We ran DFT-PBEsol on monoclinic NiPtTe₁₀ (C2/m) (+2% isotropic strain within the (001) plane) and found that its theoretical band gap is 0.00 eV.
We ran PBEsol+D3(BJ) on tetragonal BaAu₂F₁₂ (P4̄m2) and found that its theoretical band gap is 2.05 eV.
When trigonal MgSc₂SnO₆ (P3̄m1) is calculated with MS2 (remark: doubtful: it includes the strain energy of another functional's geometry), the formation energy from the elements is -2.75 eV per atom.
We ran DFT-PBEsol on orthorhombic MnFe₆Al₅ (Cmmm) (-2% isotropic strain within the (001) plane) and found that its magnetization M is 0.36 μB/atom.
When orthorhombic Ba₂SrCaP₂O (Cmme) is calculated with DFT (r2SCAN), the effective mass of electrons is 0.26 m0.
We ran hybrid DFT (HSE06) on orthorhombic ZnNiO₂ (Pmmm) and found that its magnetization M is 0.00 μB/atom.
We ran hybrid DFT (HSE06) on trigonal Mg₅ZnSe₃Te₃ (P3m1) (+0.75% isotropic strain within the (112̄0) plane) and found that its theoretical smallest direct gap is 2.437 eV, its mh* (harmonic average over directions) is 0.408 m0, its energy difference ΔE with respect to the unstrained lattice is 0.688 meV per atom and its mean biaxial stress (tension positive) is 0.528 GPa.
We ran MGGAC on rhombohedral V₃W₃RhGa (R3) and found that its electronic density of states near the Fermi level (within about 0.2 eV) is 1.214 states/eV per atom.
When orthorhombic NaAuSe (Cmme) is calculated with DFT-PBEsol (remark: doubtful), the average distance from the Au site to its 2 nearest neighbors is 2.422 Å.
When U2PdC2 (I4/mmm) is calculated with MACE-MPA-0 (machine-learned potential), the second-order elastic constant C44 is 56.90 GPa, the Poisson's ratio from the Hill-averaged bulk and shear moduli is 0.322, the vL (polycrystal) is 4.245 km s⁻¹, the transverse acoustic velocity vT in polycrystalline form is 2.176 km s⁻¹ and the Debye temperature from elastic wave velocities is 292.1 K.
When Pb2Ge2SSe3 (Cmmm) is calculated with PET-OMat-S (machine-learned potential) (remark: without LO-TO splitting), the highest-frequency Γ mode without LO–TO splitting is 210 cm^-1.
When monoclinic La₃Y₃P₂As₄ (C2) (uniaxial strain ε = +3% along [010]) is calculated with DFT (r2SCAN), the maximum first-shell As–neighbour separation r_max is 3.092 Å and the average Poisson strain is -0.748 %.